Formula; Space group; System; Theory; Remark; Result
amorphous oxide with a metal composition of In:Ga:Zn = 2:2:1; -; "O atom (bonded to 2 In, 1 Ga and 1 Zn; 2.81 Å from the defect) at interstitial H (charge -1; as a hydroxyl; nearest metals Zn at 2.3 Å, Zn at 2.4 Å, Ga at 2.7 Å, Zn at 2.7 Å and Ga at 2.7 Å)"; LAK on r2SCAN geometries; "such values missed their lab check; a learned potential made the glass; the structure isn't a minimum in HSE06; metals trap two of the electrons, and in HSE06 such forms are almost never as stable as charge +1"; ¹⁷O NMR quadrupolar coupling parameter C_Q -1.49 MHz
reduced-density amorphous InGaZnO₄ (ρ = 5.53 g cm⁻³); -; "O vacancy (charge +1; the missing O was bonded to 3 In; nearest metals In at 1.9 Å, In at 2.0 Å, In at 2.6 Å, Ga at 2.9 Å and In at 3.1 Å)"; HSE06 hybrid DFT; "not checked against measurements; a learned potential made the glass"; energy with respect to the mean of the two adjacent charge states (positive means this state is never stable) 0.38 eV
methyl-functionalized amorphous SiO₂ (model of SiOCH) with 2.8 Si-CH₃/nm² and 1.4 OH/nm²; -; "bis(cyclopentadienyl)ruthenium adsorbed on a full inhibitor layer of acetic acid (bound by AcOH + OH* → C2H3O2* + H2O; 0.7 per nm²), 1.45 nm² cell"; rev-vdW-DF2//r2SCAN+rVV10; "not checked against measurements; one patch of a glass that a learned potential made; the slab may have a lower form"; molecular ΔE_ads (negative for binding) -0.51 eV
gas-phase dissociative electron attachment e⁻ + Hf(MeCp)2Me(OMe) → Hf(MeCp)2(OMe)⁻ + CH3; -; -; r2SCAN-D4//ωB97X-D3(BJ); not checked against measurements; thermochemical onset at 0 K 2.47 eV
V_Ti in a-Ti₄₂C₁₇N₄₁; -; mean over sites; RPBE on r2SCAN geometries; "not checked against measurements; a learned potential made the glass; sites were chosen for an easy hop of the host's atom"; defect formation energy with the Ti chemical potential taken from bulk Ti 3.21 eV
the gas-phase dissociative ionization e⁻ + InMe → In + CH3⁺ + 2 e⁻; -; -; r2SCAN-D4//ωB97X-D3(BJ); not checked against measurements; thermochemical onset at 0 K 12.17 eV
oxygen vacancy in Pt(111)/a-HfO₂/Pt(111) stack; -; 2.1 Å from the electrode's outer plane at interface 1, at a site bonded to 2 Hf + 1 Pt, 9.9×10¹³ per cm²; LAK; "one site in one model; includes a wider rearrangement of the stack; run without spin; only its sign was checked against measurements"; change in the barrier to electrons at the gate electrode (positive when the effective work function goes up) -0.29 eV
rutile SnO₂; -; magnesium-on-tin substitution (Mg_Sn), charge -2, no free-carrier scattering, 1e20 defects/cm³; r2SCAN + T-matrix and Boltzmann transport; this method missed its lab check on dopants that give free carriers; "mean phonon-defect scattering rate at 1.5 THz (mass perturbation only) 0.45 ns⁻¹; mean phonon-defect scattering rate at 2 THz (mass perturbation only) 1.4 ns⁻¹; mean phonon-defect scattering rate at 3 THz (mass perturbation only) 7.8 ns⁻¹; mean phonon-defect scattering rate at 4 THz (mass perturbation only) 28 ns⁻¹; mean phonon-defect scattering rate at 6 THz (mass perturbation only) 60 ns⁻¹; mean phonon-defect scattering rate at 8 THz (mass perturbation only) 39 ns⁻¹"
a 5-atom Cu cluster on bare Si(100), with buckled dimers (p(2×2)); -; lowest form found, unreacted with the surface; DFT (PBEsol); "the same calculation in r2SCAN+rVV10 missed its lab check; rests on an intact structure that is metastable against reacting with the surface"; "island binding energy per atom with respect to well-separated adatoms (> 0 if bound) 0.27 eV; E_f/atom, referenced to the bulk metal 0.49 eV; binding energy per atom relative to free atoms (positive = bound) 3.58 eV; ΔE of fission into supported clusters of size 3 and 2 0.54 eV"
uncovered W(110) compared with a SiOCH surrogate, methylated amorphous SiO₂ carrying 2.8 Si-bound CH₃ and 1.4 OH per nm²; -; "initial uptake of tetrakis(dimethylamido)hafnium after the inhibitor trimethoxy(propyl)silane (100 Pa; a layer with a one-molecule gap in each cell wherever it stays), precursor at 10 Pa"; transition-state theory on r2SCAN+rVV10 (no better than guessing on published processes); "this method missed its lab check on sticking probabilities; first steps on ideal surfaces, not a film's selectivity; one patch of a glass that a learned potential made; the slab may have a lower form; this approach missed its lab check on selectivity"; log10 of the uptake rate ratio of W(110) to SiOCH at 150 °C 0.0
hydroxylated α-Al₂O₃(0001) surface (15.3 bridging OH nm⁻²); -; reaction O-H* + GaEt3 → O-GaEt2* + C2H6 (first ligand exchange), 1.37 nm² cell; r2SCAN+rVV10; -; Ga–O distance for the bond formed in the reaction, in the product 1.87 Å
C solute at the fcc Cu Σ3 (111)[1-10] STGB (coherent twin); -; interstitial, 6.02 solute atoms per nm²; r2SCAN + Landauer transport; "this method missed its lab check on pure metals' clean boundaries; the solute hardly binds there; the solute's site lies off the boundary plane"; "increase in resistance-area product over the clean boundary 0.49 fΩ m²; RA 0.517 fΩ m²; average probability of electron reflection 36.5 %; ballistic Landauer conductance per unit area 0.7068 ×10¹⁵ S/m²"
near-interface Si dangling-bond defect backed by one N and two C at nitrided SiO2 on 4H-SiC(11-20); -; 0.6 Å into the 4H-SiC from interface 1, total charge 0, reaction: Si• + HCl → Si-Cl + H; r2SCAN meta-GGA; "one path at one site in one model; the products have a lower arrangement; not checked against measurements"; final-state energy relative to the isolated neutral dangling bond and gas-phase HCl 0.33 eV
solid Zn2(S2CNEt2)2(Et)2; -; molecular crystal, space group P21/c, 2 formula units per primitive cell; rev-vdW-DF2; -; "density ρ 1.546 g/cm³; unit-cell length along the unique axis 9.670 Å; lowest optical phonon frequency at Γ 18 cm⁻¹"
CHCHCHCCCHO_ads on iridium (211); -; -; r2SCAN+rVV10//rev-vdW-DF2; the same calculation in rev-vdW-DF2 missed its lab check; E_f [CH₄(g)/H₂O(g)/H₂(g) reference] 6.26 eV
amorphous In-Ga-Zn oxide (In:Ga:Zn = 3:2:1); -; "Ga atom (neighbours O at 1.79, 1.84, 1.87 and 1.87 Å; nearest metal Ga at 3.08 Å; 2.82 Å from the defect) at interstitial H (charge +1; as a hydroxyl; nearest metals Ga at 2.4 Å, In at 2.6 Å, Zn at 2.6 Å, Ga at 2.8 Å and In at 3.1 Å)"; HSE06 on r2SCAN geometries; "such values missed their lab check; a learned potential made the glass; the sign means little, as η is near 1"; "⁷¹Ga quadrupolar coupling constant C_Q -14.6 MHz; EFG tensor asymmetry 0.91"
SiH* → H* + Si* on Si-terminated PtSi(011) (b < a < c setting); -; -; rev-vdW-DF2; this method missed its lab check; energy barrier for the surface reaction from the adsorbed initial state 0.44 eV
a free-standing (111) film of 8 cation layers cut from monoclinic (P21/c) ZrO2; -; with 4 H2O taken up on each face per 49 Å² cell; one-shot HSE06 on r2SCAN+rVV10 orbitals and geometries; not checked against measurements; relative energy (references: bulk monoclinic P21/c and free H₂O, 0 K) -13.7 meV per cation
the sublimation 1/2 Zr2(thd)2(OiPr)6(s) → ZrC20H40O5(g); -; molecular crystal, space group P-1, 1 formula unit per primitive cell, an ordered model of a disordered crystal; r2SCAN+rVV10//rev-vdW-DF2; the same calculation in rev-vdW-DF2 missed its lab check on differences between like compounds; "static-lattice sublimation energy 208.3 kJ mol⁻¹; molar sublimation enthalpy Δ_subH_m(298 K) 204.1 kJ mol⁻¹"
gaseous Co(NMe2)⁻; -; quartet, anion of: (dimethylamido)cobalt; ωB97M-V//ωB97X-D3(BJ); the doublet is spin-contaminated, so the true gap may differ much; electronic energy of the doublet relative to the quartet 0.47 eV
the reaction SiH2* → SiH* + H* on Co/Si-terminated CoSi(100) precovered with 12.8 Si per nm²; -; 1.17 nm² cell; r2SCAN+rVV10//rev-vdW-DF2; "not checked against measurements; the surface itself rearranges; the layer rearranges into a higher form than its reference, and a lower one may exist; the slab's lower magnetic state isn't used"; reaction energy for separately adsorbed reactants and products 0.45 eV
BPSG (Si₂₈B₆P₄O₇₅ model, Si:B:P = 14:3:2); -; one triplet O2 molecule, at one cell's bottleneck, in a ring of 5 Si, 1 B, 1 P and 7 O atoms, centred 2.21 Å from the nearest atom of the undisturbed glass, closest contact O to B 2.46 Å, at the transition state; r2SCAN+rVV10; "the glass is a bond-switching model; the search can miss sites where the gas takes an electron or reacts"; "harmonic vibrational frequency of the guest's highest mode with the glass atoms frozen 1620 cm⁻¹; 2nd highest guest harmonic frequency in the frozen-host approximation 260 cm⁻¹; 3rd highest harmonic vibrational wavenumber of the guest in the rigid glass 220 cm⁻¹; harmonic vibrational frequency of the guest's 4th highest mode with the glass atoms frozen 160 cm⁻¹; harmonic vibrational frequency of the guest's 5th highest mode with the glass atoms frozen 150 cm⁻¹"
one Mo atom on free-standing monolayer 1H-MoS2 with a vacancy of one Mo and all its six S neighbours; -; -; HSE06+rVV10 on r2SCAN+rVV10 geometries; "the same calculation in r2SCAN+rVV10 missed its lab check; the empty opening is metastable"; "binding strength at the deepest site, measured from the isolated atom (positive if bound) 5.98 eV; ΔETS for atom permeation, referenced to the gas-phase atom -5.67 eV; energy at the global minimum site vs. adatom on the pristine sheet -4.77 eV; saddle-point energy for permeation through the sheet, relative to an adatom on the pristine sheet -4.46 eV"
HfZrO₄; Pc, no. 7; aluminum–vacancy complex (Al_Zr–V_O), polar orthorhombic phase, Hf and Zr in alternate (001) planes, charge +2, spin 1/2, on the O site with 2 Hf and 2 Zr at a mean 2.19 Å, about C1 symmetry; PBEsol on HSE06 geometries; -; "sum of Al atomic spin populations -0.01 electrons; sum of Hf atomic spin populations -0.01 electrons; sum of O atomic spin populations 1.02 electrons; sum of Zr atomic spin populations 0.00 electrons"
a-In₂O₃; -; O atom (bonded to 3 In at 2.08 to 2.22 Å), defect-free, quenched sample 4; LAK on r2SCAN geometries; "such values missed their lab check; a learned potential made the glass"; ¹⁷O NMR quadrupolar coupling parameter C_Q 3.92 MHz
ZnSe; F-43m, no. 216; coherent twin boundary with (111) as the twin plane, a rotation twin, under 3% compressive strain along the plane's normal, counting the work against that constant stress; LDA on r2SCAN geometries; not checked against measurements; planar fault energy 16.0 mJ/m²
cyclo-C(CC)CCC(CH)CHCH adsorption structure on Ru(10-15); -; -; optB88-vdW//rev-vdW-DF2; the same calculation in rev-vdW-DF2 missed its lab check; E_f (vs. CH₄(g), H₂(g)) 9.29 eV
the gas-phase ion-pair formation e⁻ + FeI2(CO)3 → FeI(CO)3⁺ + I⁻ + e⁻; -; -; ωB97M-V//ωB97X-D3(BJ); "not checked against measurements; a ground state's spin is unsure"; thermochemical onset at 0 K 6.22 eV
amorphous oxide with a metal composition of In:Ga:Zn = 3:1:2; -; "H atom (of a hydroxyl; nearest O at 0.977 and 1.90 Å; its O has Zn at 2.05 Å (which has 4 O), In at 2.39 Å (4 O), In at 2.64 Å (6 O)) at interstitial H (charge -1; as a hydroxyl; nearest metals Zn at 2.3 Å, Zn at 2.5 Å, In at 2.6 Å, In at 2.6 Å and In at 2.9 Å)"; r2SCAN meta-GGA; "such values missed their lab check, which had only other elements; a learned potential made the glass; it may ionize in a larger cell; metals trap two of the electrons, and in HSE06 such forms are almost never as stable as charge +1"; "C_Q(²H) 0.258 MHz; EFG tensor asymmetry 0.06"
amorphous oxide with a metal composition of In:Ga:Zn = 1:1:4; -; "O atom (bonded to 1 In, 1 Ga and 2 Zn; 2.60 Å from the defect) at an O vacancy holding two H (charge 0; as two H on metals; the missing O was bonded to 1 In and 3 Zn; nearest metals Zn at 1.9 Å, Zn at 2.1 Å, Zn at 2.3 Å, In at 2.6 Å and Zn at 3.1 Å)"; r2SCAN meta-GGA; "such values missed their lab check; a learned potential made the glass; the sign means little, as η is near 1"; "¹⁷O NMR quadrupolar coupling parameter C_Q 2.91 MHz; EFG tensor asymmetry 0.98"
cleavage of the CrCl₄–O bond in gas-phase CrOCl₄; -; -; ωB97M-V//ωB97X-D3(BJ); "not checked against measurements; spin-contaminated"; bond strength (BDE, 0 K) 1.83 eV
the gas-phase oxidative addition Rh(CH2CHCH2)(CO) + HI → RhH(CH2CHCH2)I(CO); -; -; collision theory for hard spheres 5 Å across; "not checked against measurements; no saddle was found, and the real rate may be far lower; may be far slower at low pressure"; "log10 of an upper limit on the rate constant (cm³ molecule⁻¹ s⁻¹) at 100 °C in the high-pressure limit -9.6; log10 of an upper limit on the rate constant (cm³ molecule⁻¹ s⁻¹) at 200 °C in the high-pressure limit -9.5; log10 of an upper limit on the rate constant (cm³ molecule⁻¹ s⁻¹) at 300 °C in the high-pressure limit -9.5; log10 of an upper limit on the rate constant (cm³ molecule⁻¹ s⁻¹) at 400 °C in the high-pressure limit -9.5"